formula	symmetry	case	method	DOS within ~0.2 eV of EF [states/eV per atom]
hafnium niobium nitride (HfNb4N5)	No. 71	at 15 GPa	PBE	0.334